HSE06 + SOC gives In0.3125Ga0.6875As/In0.3125Al0.6875P on In0.25Ga0.75As(001) an electron barrier from the first layer into the second of 0.387 eV, a hole barrier from the first layer into the second of 0.682 eV, a calculated first layer's gap of 0.809 eV and a calculated second layer's gap of 1.88 eV.